{"compound": "amorphous indium gallium zinc oxide with an atomic ratio of In:Ga:Zn = 3:1:1", "system": "O atom (neighbours Ga at 1.80 Å (which has 4 O), In at 2.04 Å (5 O), In at 2.32 Å (6 O); 3.34 Å from the defect) at an O vacancy holding one H (charge -1; as H on metal; the missing O was bonded to 2 In and 2 Zn; nearest metals Zn at 1.7 Å, In at 2.2 Å, Zn at 2.3 Å, In at 2.6 Å and Zn at 3.7 Å)", "method": "DFT (r2SCAN)", "remark": "such values missed their lab check; a learned potential made the glass; it may ionize in a larger cell; metals trap two of the electrons, and in HSE06 such forms are almost never as stable as charge +1", "C_Q (e²qQ/h) of ¹⁷O [MHz]": -4.42, "EFG tensor asymmetry": 0.73}
{"compound": "a-GaZnO (Ga:Zn = 1:1)", "system": "O atom (bonded to 1 Ga and 2 Zn; 2.65 Å from the defect) at interstitial H (charge +1; as a hydroxyl; nearest metals Ga at 2.4 Å, Ga at 2.4 Å, Zn at 2.5 Å, Zn at 2.6 Å and Zn at 2.9 Å)", "method": "LAK on r2SCAN geometries", "remark": "such values missed their lab check; a learned potential made the glass", "C_Q (e²qQ/h) of ¹⁷O [MHz]": 5.71}
{"compound": "amorphous indium gallium zinc oxide with an atomic ratio of In:Ga:Zn = 1:4:1", "system": "O atom (bonded to 3 Ga; 3.06 Å from the defect) at an O vacancy holding one H (charge -1; as H on metal; the missing O was bonded to 3 Ga; nearest metals Ga at 1.7 Å, Ga at 1.7 Å, Ga at 1.7 Å, Ga at 3.5 Å and Ga at 3.7 Å)", "method": "DFT (r2SCAN)", "remark": "such values missed their lab check; a learned potential made the glass; metals trap two of the electrons, and in HSE06 such forms are almost never as stable as charge +1; the sign means little, as η is near 1", "C_Q (e²qQ/h) of ¹⁷O [MHz]": -4.96, "EFG tensor asymmetry": 0.99}
{"compound": "amorphous In-Ga oxide (In:Ga = 3:1)", "system": "O atom (bonded to 3 In and 1 Ga; 2.91 Å from the defect) (the lower in coupling of 2 such) at an O vacancy holding one H (charge +1; as H on metal; the missing O was bonded to 4 In; nearest metals In at 2.2 Å, In at 2.4 Å, In at 2.6 Å, In at 2.7 Å and Ga at 2.9 Å)", "method": "HSE06 on r2SCAN geometries", "remark": "such values missed their lab check; a learned potential made the glass; the sign means little, as η is near 1", "C_Q (e²qQ/h) of ¹⁷O [MHz]": -3.11}
{"compound": "amorphous indium gallium zinc oxide with an atomic ratio of In:Ga:Zn = 2:1:2", "system": "O atom (bonded to 1 In, 1 Ga and 1 Zn; to 1 Ga and 2 Zn without the defect; 2.45 Å from the defect) at interstitial H (charge +1; as a hydroxyl; nearest metals Ga at 2.5 Å, Ga at 2.5 Å, Zn at 2.6 Å, In at 2.7 Å and In at 2.7 Å)", "method": "LAK on r2SCAN geometries", "remark": "such values missed their lab check; a learned potential made the glass; includes a lasting rearrangement of the glass", "C_Q (e²qQ/h) of ¹⁷O [MHz]": 4.14}
{"compound": "a-Ga₂O₃", "system": "O atom (bonded to 3 Ga; 3.59 Å from the defect) at interstitial H (charge +1; as a hydroxyl; nearest metals Ga at 2.3 Å, Ga at 2.6 Å, Ga at 2.7 Å, Ga at 2.7 Å and Ga at 2.9 Å)", "method": "HSE06 on r2SCAN geometries", "remark": "such values missed their lab check; a learned potential made the glass", "C_Q (e²qQ/h) of ¹⁷O [MHz]": 6.09}
{"compound": "a-GaZnO (Ga:Zn = 1:2)", "system": "O atom (bonded to 4 Zn at 1.96 to 2.09 Å), defect-free, melt-quenched sample 3", "method": "LAK on r2SCAN geometries", "remark": "such values missed their lab check; a learned potential made the glass", "C_Q (e²qQ/h) of ¹⁷O [MHz]": -1.39}
{"compound": "amorphous In-Zn oxide (In:Zn = 1:3)", "system": "O atom (bonded to 3 In and 1 Zn; to 2 In and 2 Zn without the defect; 3.14 Å from the defect) at an O vacancy (charge 0; the missing O was bonded to 3 In and 1 Zn; nearest metals In at 1.8 Å, In at 2.0 Å, Zn at 2.5 Å, In at 2.7 Å and In at 3.5 Å)", "method": "DFT (r2SCAN)", "remark": "such values missed their lab check; a learned potential made the glass; it may ionize in a larger cell", "C_Q (e²qQ/h) of ¹⁷O [MHz]": 2.32, "EFG tensor asymmetry": 0.86}
{"compound": "amorphous indium gallium zinc oxide with an atomic ratio of In:Ga:Zn = 4:1:1", "system": "O atom (bonded to 4 In; to 3 In without the defect; 2.44 Å from the defect) at an O vacancy with one H 2.5 Å away (charge -1; as H on metal; the missing O was bonded to 4 In; the metals nearest to the vacant site are In at 1.9 Å, In at 2.0 Å, In at 2.0 Å, In at 2.4 Å and In at 3.7 Å)", "method": "HSE06 on r2SCAN geometries", "remark": "such values missed their lab check; a learned potential made the glass; the structure isn't a minimum in HSE06; it may ionize in a larger cell; metals trap two of the electrons, and in HSE06 such forms are almost never as stable as charge +1; includes a lasting rearrangement of the glass", "C_Q (e²qQ/h) of ¹⁷O [MHz]": 3.13}
{"compound": "amorphous indium gallium zinc oxide with an atomic ratio of In:Ga:Zn = 2:3:1", "system": "O atom (bonded to 3 In at 2.05 to 2.13 Å), defect-free, melt-quenched sample 5", "method": "LAK on r2SCAN geometries", "remark": "such values missed their lab check; a learned potential made the glass", "C_Q (e²qQ/h) of ¹⁷O [MHz]": 4.68}
{"compound": "a-InZnO (In:Zn = 1:2)", "system": "O atom (bonded to 4 Zn; 2.95 Å from the defect) at interstitial H (charge -1; as a hydroxyl; nearest metals Zn at 2.2 Å, Zn at 2.4 Å, Zn at 2.5 Å, Zn at 2.5 Å and Zn at 2.6 Å)", "method": "LAK on r2SCAN geometries", "remark": "such values missed their lab check; a learned potential made the glass; it may ionize in a larger cell; metals trap two of the electrons, and in HSE06 such forms are almost never as stable as charge +1; includes a lasting rearrangement of the glass", "C_Q (e²qQ/h) of ¹⁷O [MHz]": -2.31}
{"compound": "amorphous indium gallium zinc oxide with an atomic ratio of In:Ga:Zn = 10:1:1", "system": "O atom (bonded to 4 In; 2.85 Å from the defect) at interstitial H (charge -1; as H on metal; nearest metals In at 1.8 Å, In at 2.6 Å, In at 2.9 Å, In at 3.0 Å and In at 3.1 Å)", "method": "LAK on r2SCAN geometries", "remark": "such values missed their lab check; a learned potential made the glass; the structure isn't a minimum in HSE06; usually not the lowest form at this charge", "C_Q (e²qQ/h) of ¹⁷O [MHz]": 3.17}
{"compound": "amorphous In-Zn oxide (In:Zn = 5:1)", "system": "O atom (bonded to 4 In; 2.74 Å from the defect) at interstitial H (charge -1; as H on metal; nearest metals Zn at 1.7 Å, In at 2.2 Å, In at 2.4 Å, Zn at 3.1 Å and In at 3.1 Å)", "method": "DFT (r2SCAN)", "remark": "such values missed their lab check; a learned potential made the glass; usually not the lowest form at this charge; includes a lasting rearrangement of the glass", "C_Q (e²qQ/h) of ¹⁷O [MHz]": -2.26, "EFG tensor asymmetry": 0.39}
{"compound": "amorphous In-Zn oxide (In:Zn = 1:1)", "system": "O atom (bonded to 3 In and 1 Zn; 3.27 Å from the defect) at an O vacancy holding one H (charge +1; as H on metal; the missing O was bonded to 1 In and 2 Zn; nearest metals Zn at 1.8 Å, Zn at 1.9 Å, In at 2.4 Å, In at 3.4 Å and Zn at 3.5 Å)", "method": "HSE06 on r2SCAN geometries", "remark": "such values missed their lab check; a learned potential made the glass", "C_Q (e²qQ/h) of ¹⁷O [MHz]": 2.74}
{"compound": "amorphous indium gallium zinc oxide with an atomic ratio of In:Ga:Zn = 2:1:3", "system": "O atom (bonded to 2 In and 2 Zn; to 3 In and 1 Zn without the defect; 3.90 Å from the defect) at interstitial H (charge +1; as a hydroxyl; nearest metals Zn at 2.2 Å, Zn at 2.4 Å, Zn at 2.4 Å, Zn at 2.5 Å and Zn at 3.2 Å)", "method": "DFT (r2SCAN)", "remark": "such values missed their lab check; a learned potential made the glass; includes a lasting rearrangement of the glass", "C_Q (e²qQ/h) of ¹⁷O [MHz]": 1.42, "EFG tensor asymmetry": 0.36}
{"compound": "a-InGaO (In:Ga = 1:5)", "system": "O atom (bonded to 3 Ga; 2.82 Å from the defect) at an O vacancy (charge +2; the missing O was bonded to 1 In and 2 Ga; nearest metals Ga at 2.2 Å, In at 2.3 Å, Ga at 2.7 Å, Ga at 2.9 Å and Ga at 3.3 Å)", "method": "DFT (r2SCAN)", "remark": "such values missed their lab check; a learned potential made the glass", "C_Q (e²qQ/h) of ¹⁷O [MHz]": 5.92, "EFG tensor asymmetry": 0.13}
{"compound": "amorphous indium gallium zinc oxide with an atomic ratio of In:Ga:Zn = 1:1:2", "system": "O atom (bonded to 1 Ga and 2 Zn; 2.39 Å from the defect) at an O vacancy with one H 3.7 Å away (charge -1; as H on metal; the missing O was bonded to 2 Ga and 1 Zn; the metals nearest to the vacant site are Zn at 1.4 Å, In at 1.9 Å, Zn at 2.3 Å, Ga at 3.0 Å and Zn at 3.3 Å)", "method": "HSE06 on r2SCAN geometries", "remark": "such values missed their lab check; a learned potential made the glass; metals trap two of the electrons, and in HSE06 such forms are almost never as stable as charge +1", "C_Q (e²qQ/h) of ¹⁷O [MHz]": -3.90}
{"compound": "a-InZnO (In:Zn = 2:1)", "system": "O atom (bonded to 2 In and 2 Zn at 2.00 to 2.23 Å), defect-free, melt-quenched sample 3", "method": "LAK on r2SCAN geometries", "remark": "such values missed their lab check; a learned potential made the glass; the sign means little, as η is near 1", "C_Q (e²qQ/h) of ¹⁷O [MHz]": -1.26}
{"compound": "a-InGaO (In:Ga = 2:1)", "system": "O atom (bonded to 2 In and 1 Ga at 1.83 to 2.20 Å), defect-free, melt-quenched sample 3", "method": "LAK on r2SCAN geometries", "remark": "such values missed their lab check; a learned potential made the glass; the sign means little, as η is near 1", "C_Q (e²qQ/h) of ¹⁷O [MHz]": -4.22}
{"compound": "amorphous indium gallium zinc oxide with an atomic ratio of In:Ga:Zn = 3:2:1", "system": "O atom (bonded to 2 In and 2 Ga; to 1 In and 2 Ga without the defect; 2.37 Å from the defect) at interstitial H (charge -1; as H on metal; nearest metals Ga at 1.7 Å, Ga at 1.9 Å, Ga at 2.8 Å, Ga at 2.9 Å and In at 3.3 Å)", "method": "LAK on r2SCAN geometries", "remark": "such values missed their lab check; a learned potential made the glass; usually not the lowest form at this charge", "C_Q (e²qQ/h) of ¹⁷O [MHz]": -2.64}
{"compound": "amorphous indium gallium zinc oxide with an atomic ratio of In:Ga:Zn = 5:1:3", "system": "O atom (bonded to 3 In and 1 Zn at 2.07 to 2.26 Å), defect-free, melt-quenched sample 6", "method": "r2SCAN with semicore states", "remark": "such values missed their lab check; a learned potential made the glass", "C_Q (e²qQ/h) of ¹⁷O [MHz]": 2.30}
{"compound": "amorphous Ga-Zn oxide (Ga:Zn = 5:1)", "system": "O atom (bonded to 3 Ga; 2.43 Å from the defect) at an O vacancy holding two H (charge 0; as two H on metals; the missing O was bonded to 3 Ga; nearest metals Ga at 1.7 Å, Ga at 1.9 Å, Ga at 2.3 Å, Ga at 3.3 Å and Ga at 3.4 Å)", "method": "DFT (r2SCAN)", "remark": "such values missed their lab check; a learned potential made the glass", "C_Q (e²qQ/h) of ¹⁷O [MHz]": 6.29, "EFG tensor asymmetry": 0.11}
{"compound": "amorphous indium gallium zinc oxide with an atomic ratio of In:Ga:Zn = 1:2:1", "system": "O atom (bonded to 2 Ga and 1 Zn at 1.85 to 1.96 Å), defect-free, melt-quenched sample 8", "method": "LAK on r2SCAN geometries", "remark": "such values missed their lab check; a learned potential made the glass", "C_Q (e²qQ/h) of ¹⁷O [MHz]": 5.20}
{"compound": "a-In₂O₃", "system": "O atom (bonded to 3 In; 3.02 Å from the defect) at an O vacancy holding one H (charge +1; as H on metal; the missing O was bonded to 4 In; nearest metals In at 2.0 Å, In at 2.1 Å, In at 2.2 Å, In at 2.9 Å and In at 3.5 Å)", "method": "LAK on r2SCAN geometries", "remark": "such values missed their lab check; a learned potential made the glass", "C_Q (e²qQ/h) of ¹⁷O [MHz]": 5.12}